Calculated properties

At the PBEsol level, the hexagonal Co3PtNi3 (0001) surface (P63/m) (d_slab = 6.1 Å) shows a near-Fermi-level density of states (DOS, window half-width ≈ 0.2 eV) of 1.245 states/eV per atom, a spin polarization near the Fermi level of -77.33 % and a largest single-site spin moment (m_max) of 1.879 μ_B.
According to r²SCAN, Ag at the Cu position in cubic Fr2CuF6 (Fm-3m) (1 out of 4) has an a-axis length of 9.157 Å, an average nearest-neighbor distance at the 6-coordinate dopant site of 1.933 Å and a relative change in volume per atom of 1.105 %.
At the r²SCAN level, the tetragonal Pt2Ag3 (001) surface (I4/mmm) (d_slab = 10.3 Å) shows a near-Fermi-level density of states (DOS, window half-width ≈ 0.2 eV) of 0.420 states/eV per atom.
At the PET-MAD-S 1.6 (machine-learned potential) level, Cu at the Mg position in monoclinic MgAuAg3 (C2/c) (1 out of 6) shows a substitution energy of 1.2 eV.
At the AM05 level, Ta at the Y position (next to 3 N) in rhombohedral Y8CN3 (R-3m) (1 out of 32) (remark: doubtful: it includes the strain energy of another functional's geometry) shows a substitution energy of 1.4 eV.
According to PBEsol, the (001) surface of ZrP2O7 (Pnnm) (5.4 Å film) has a calculated E_g of 3.8 eV.
According to LDA, the monoclinic CoNi2Sn4 (110) surface (C2/m) (d_slab = 7.6 Å) has a calculated E_g of 0.0 eV.
According to r²SCAN, the orthorhombic La2Ru2Al (100) surface (Immm) (d_slab = 4.0 Å) has a near-Fermi-level density of states (DOS, window half-width ≈ 0.2 eV) of 0.720 states/eV per atom.
At the HSE06 level, a neutral Cu interstitial in Ba2SrReO6 (C2/m) (30-atom cell, from the pure elements) (remark: doubtful: it includes the strain energy of another functional's geometry) shows a formation energy of 1.3 eV.
According to r²SCAN, tetragonal Ca2RhPdN (P4/mmm) has an a-axis length of 4.970 Å and a cell parameter along the c axis of 3.742 Å.
At the rSCAN level, an atomically thin sheet of orthorhombic Ge2STe (Pmc21) (1-layer-thick film) (remark: doubtful) shows a VBM depth below vacuum of 4.6 eV.
According to SOGGA, Ni4TiSi3 (Cmm2) (remark: doubtful: it includes the strain energy of another functional's geometry) has a formation energy per atom of -0.6 eV atom⁻¹.
According to HSE06, the tetragonal LuPb2 (101) surface (I4/mmm) (d_slab = 7.3 Å) has a work function Φ of 3.5 eV.
At the LDA level, a neutral Ba-site vacancy in tetragonal BaAg2Al2 (I4/mmm) (simulation box of 25 atoms) shows a near-Fermi-level density of states (DOS, window half-width ≈ 0.4 eV) of 0.548 states/eV per atom.
According to vdW-DF2, the tetragonal K4OBr2 (100) surface (I4/mmm) (d_slab = 7.7 Å) has a calculated direct gap E_g,dir of 0.399 eV.
At the PBEsol level, Bi substituting for Se in CsGaSe2 (C2/c) (1 in 16) shows a substitution energy of 2.4 eV.
At the PET-OMat-S (machine-learned potential) level, tetragonal MgY2Sc (P4mm) (remark: without LO-TO splitting) shows a highest-frequency Γ mode without LO–TO splitting of 223 1/cm.
According to LDA, Ni substituting for Fe in FeRh3Al2 (P4/mmm) (1 in 4) has a near-Fermi-level density of states (DOS, window half-width ≈ 0.4 eV) of 0.584 states/eV per atom, a spin polarization near the Fermi level of -42.71 %, a total spin moment per cell of 13.46 μ_B and a largest single-site spin moment (m_max) of 3.071 μ_B.
At the HSE06 level, the tetragonal LaPt2Zn4 (001) surface (P42/mnm) (d_slab = 10.5 Å) shows a work function Φ of 3.9 eV.
According to HSE12s, the rhombohedral Co2AgCu (11-20) surface (R3m) (d_slab = 5.2 Å) has a near-Fermi-level density of states (DOS, window half-width ≈ 0.2 eV) of 0.251 states/eV per atom, a spin polarization near the Fermi level of -3.72 % and a largest single-site spin moment (m_max) of 2.476 μ_B.
At the PBEsol level, Lu at the Nb position in wolframite-type indium niobate (25% Lu doping) shows a total spin moment per cell of 2 μ_B and a largest single-site spin moment (m_max) of 0.296 μ_B.
At the HSE03 level, the (001) surface of CaBi2O4 (C2/m) (6.1 Å film) shows a calculated E_g of 3.2 eV.
At the LDA level, a thin film exposing the (001) face of TiRh (thickness of about 8 Å, with substitution of the outermost Rh by Au) shows a near-Fermi-level density of states (DOS, window half-width ≈ 0.2 eV) of 0.994 states/eV per atom, a spin polarization near the Fermi level of 0.35 % and a largest single-site spin moment (m_max) of 0.403 μ_B.
At the HSE06+D3(BJ) level, an atomically thin sheet of monoclinic PdNb2Te6 (C2/m) (layer count 2) shows a calculated E_g of 0.0 eV.
According to PBEsol, orthorhombic VNiSi (Pnma) has a near-Fermi-level density of states (DOS, window half-width ≈ 0.4 eV) of 0.796 states/eV per atom.
At the HISS level, the tetragonal CaLa2Pd2 (100) surface (P4/mbm) (d_slab = 11.9 Å) shows a work function Φ of 2.7 eV.
According to PBEsol, hexagonal close-packed tin has an a-axis length of 3.372 Å, a cell parameter along the c axis of 5.332 Å, a crystal density of 7.508 g/cc, an avg. NN distance r_NN of 3.301 Å and a minimum interatomic distance of 3.301 Å. In the lab, Sn (white tin, I41/amd) shows a density of 7.3 g/cm³ (293 K).
At the r²SCAN level, orthorhombic ScInZnN (Cmcm) shows a cell volume per atom of 17 Å³/atom.
According to BEEF-vdW, monoclinic PdCoNiAuIn6 (Pm) has a near-Fermi-level density of states (DOS, window half-width ≈ 0.4 eV) of 0.393 states/eV per atom.
According to HSE06, tetragonal FeCoNi8 (P4/m) has a cell volume per atom of 11 Å³/atom.
According to SG4, the monoclinic InBiS2 (010) surface (P21/m) (d_slab = 11.1 Å) has a CBM depth below vacuum of 4.6 eV.
At the PBEsol level, a neutral Sn-site vacancy in tetragonal AgCu2SnSe4 (I-42m) (32-atom supercell, elemental reference states) shows a formation energy of 3.1 eV.